Calculated properties

hexagonal La2O3 in P-3m1, C on La's site, net spin 0 μB at charge +1 and 1 μB at charge 0 by DFT (r2SCAN) (remark: one charge is never the lowest (negative U); the host also self-traps holes; such values missed their lab check) => emission FWHM at 0 K for hole capture in charge state 0 0.45 eV